Calculated properties

- the reaction cyclo[CH(SiI)CHCHCHCH]* → cyclo[CH(Si)CHCHCHCH]* + I* on Si-terminated hexagonal MoSi2(10-11): r2SCAN+rVV10//rev-vdW-DF2 (remark: the same calculation in rev-vdW-DF2 missed its lab check) intrinsic activation energy of the surface step, from the adsorbed reactant 0.60 eV
- *W(CH3)Br → *W(CH3) + *Br over W(110): rev-vdW-DF2 (remark: this method missed its lab check) intrinsic activation energy of the surface step, from the adsorbed reactant 0.47 eV
- *MoOI3 → *MoOI2 + *I over Mo(110): rev-vdW-DF2 (remark: this method missed its lab check; the barrier may be too low, as DFT didn't follow the whole path) intrinsic activation energy of the surface step, from the adsorbed reactant 0.21 eV
- the reaction Al(C2H5)3* → Al(C2H5)2* + C2H5* on Al-terminated Al3Ta(110): RPBE//rev-vdW-DF2 (remark: it probably has a faster way to split; an earlier saddle may be higher; the top lies below the separated reactants or products) intrinsic activation energy of the surface step, from the adsorbed reactant -0.05 eV, saddle-point energy with respect to the gaseous reactant -0.10 eV